Q: What does RPBE-D3//r²SCAN+rVV10 give for MeCHO adsorbed on Si(100)-(2×1), with one H on each dimer atom (adsorbed as the whole molecule, 0.85 per square nanometre) (remark: not checked against measurements; at best metastable, as a reacted form is lower in r2SCAN+rVV10)?
A: The adsorption energy E_ads (negative = exothermic) is -0.22 eV.